DFT results

Q: What does rev-vdW-DF2 give for C8H6I2N2 (Pca21, no. 29)?
A: The calculated band gap is 2.38 eV.

Q: What does DFT-PBEsol give for K4AuCuAsP (Cm)?
A: The mean electron effective mass is 0.34 electron masses.

Task: estimate the PET-OMat-S (machine-learned potential) result for Sc8Mn3SnN2 (Amm2, no. 38).
Answer: volume 19.2 Å³ per atom

Q: What does vdW-DF-cx give for IrIn2 (Fddd, no. 70)?
A: The density of states within about 0.4 eV of the Fermi level is 0.531 states/eV per atom.

Q: What does PBEsol+DMFT give for Ba2MnPtN (P4/mmm) (at 4 GPa)?
A: The largest lasting moment of a d shell in the paramagnet is 4.101 μB and the largest instantaneous moment of a d shell is 4.197 μB.

Task: estimate the DFT (r2SCAN) result for AlPS2Se2 (P1, no. 1).
Answer: bulk modulus 24 GPa

Q: What does GW (G0W0@r2SCAN) give for C14H12F4Br2N2 (P21/c, no. 14)?
A: The calculated smallest direct gap is 6.126 eV.

Task: estimate the MS2 result for Fe6PtPd (Fm-3m) (+1% uniaxial strain along [001]).
Answer: net magnetic moment 2.22 μB per atom

Q: What does hybrid DFT (HSE06) give for CdAl4Sb4O (R3m, no. 160)?
A: The calculated band gap is 0.54 eV.

Q: What does rev-vdW-DF2 give for HfPt2S2Se4 (Cm, no. 8)?
A: The volume is 21.7 Å³ per atom.

Q: What does vdW-DF3-opt1 give for Bi2SbTe3 (P-3m1)?
A: The calculated band gap is 0.00 eV.

Task: estimate the WC result for Pd3S (Cmcm, no. 63) (biaxially strained by +2% in the (010) plane).
Answer: density of states within about 0.2 eV of the Fermi level 0.431 states/eV per atom

Q: What does HLE17 give for Cu2ZnGeS2Te2 (C2)?
A: The calculated smallest direct gap is 0.587 eV.

Q: What does DFT (LDA) give for BaSF6 (C2, no. 5)?
A: The calculated band gap is 4.29 eV.

Q: What does rev-vdW-DF2 give for dimorphite (As4S3)?
A: The hole mass (harmonic mean over directions) is 1.227 m_e.

Task: estimate the DFT-PBEsol result for ScLu5N6 (C2/m, no. 12).
Answer: bulk modulus 188 GPa

Q: What does MACE-MPA-0 (machine-learned potential) give for W2Co3Al3 (P4mm, no. 99)?
A: The formation energy is -0.10 eV per atom.

Q: What does DFT (r2SCAN) give for ordered V3Sn0.5Ge0.5 (Pm-3, no. 200)?
A: The calculated band gap is 0.00 eV.

Q: What does MACE-MPA-0 (machine-learned potential) give for Nb2TiSiC4 (P3m1)?
A: The bulk modulus is 154 GPa.

Task: estimate the rVV10 result for C10H6Br2AgI4N2 (P-1, no. 2) (constrained to the C10H6Br2CuI4N2 lattice) (remark: doubtful: a missing or small moment may come from starting with too little spin, or none).
Answer: calculated band gap 0.00 eV

Task: estimate the r2SCAN+D3(BJ) result for YOI (R-3m, no. 166) (biaxially strained by -1.2% in the (0001) plane).
Answer: strain normal to the (0001) plane 0.622 %

Q: What does PET-OMat-S+D3(BJ) (machine-learned potential) give for GaAlBAs2P (P1, no. 1) (P1 chemical order, 56% hetero-pairs)?
A: The longitudinal speed of sound in a polycrystal is 6.109 km/s, the transverse speed of sound in a polycrystal is 3.469 km/s and the elastic Debye temperature is 433.2 K.

Task: estimate the DFT-PBEsol result for LaIrSiP (P4/nmm, no. 129).
Answer: bulk modulus 119 GPa

Task: estimate the DFT-PBEsol result for In2Al5As4P3 (R3m, no. 160).
Answer: volume 23.2 Å³ per atom

Task: estimate the DFT (LDA) result for Ir6SnGe (P4/nbm) (remark: doubtful: it includes the strain energy of another functional's geometry).
Answer: energy relative to the I-42m order -7.202 meV/atom

Task: estimate the hybrid DFT (HSE06) result for Tl2RuCl2Br4 (C2/m, no. 12) (biaxially strained by -1.5% in the (010) plane).
Answer: largest spin moment on one atom 1.617 μB

Q: What does DFT (LDA) give for ordered Zr0.2Ti0.8Se2 (P-3m1, no. 164) (at p = 1 GPa)?
A: The density of states within about 0.4 eV of the Fermi level is 0.385 states/eV per atom.

Task: estimate the DFT (r2SCAN) result for Cu4AgAl5 (P4/mmm, no. 123) ([110] axis strained uniaxially by +2.4%) (remark: doubtful: the cells may differ in a second way, such as a distortion that only some of them made, so their differences needn't come from the stated change).
Answer: lattice constant a 2.887 Å, lattice constant c 16.42 Å, shortest distance from Cu to its first shell of neighbours 2.555 Å, longest distance from Cu to its first shell of neighbours 2.887 Å and mean transverse strain -1.367 %

Q: What does DFT (LDA) give for Cr3Ge (Fm-3m, no. 225)?
A: The net magnetic moment is 0.00 μB per atom.

Q: What does DFT-PBEsol give for Zr2Pd2Sn (P4/mbm) (remark: without LO-TO splitting)?
A: The highest zone-center phonon frequency is 226 cm⁻¹.

Task: estimate the r2SCAN+D3(BJ) result for C4H9N5 (C2/c, no. 15) (-1.5% biaxial strain parallel to (001), zero out-of-plane strain).
Answer: mean electron effective mass 3.88 electron masses

Q: What does DFT-PBEsol give for MnCo2Zn3 (Cmmm, no. 65)?
A: The lattice constant a is 3.617 Å, the lattice constant b is 10.84 Å, the lattice constant c is 3.667 Å, the density is 8.519 g/cm³, the mean distance to the nearest neighbour is 2.544 Å and the shortest distance from Co to its first shell of neighbours is 2.554 Å.